HSE06 gives the (010) surface of Al2In3N3P2 in Cm (5.4 Å slab) a calculated smallest valence-to-conduction band gap at the same k-point of 1.754 eV.
PBEsol predicts that Al3As8GaIn6P2 in C2 has a directionally averaged hole effective mass (harmonic mean) of 0.083 m0 and an excess enthalpy over a mechanical mixture of Imm2 In3Al2PAs4 and Imm2 In3Ga2PAs4 of -1.120 meV/atom.